DFT results

Task: estimate the PBEsol result for rock-salt MgO with 5 Be for Mg in 16 formula units (one quasi-random cell, stress-free) (remark: not checked against measurements).
Answer: ΔE vs. 0.687 rocksalt MgO + 0.313 wurtzite BeO 321.7 meV per formula unit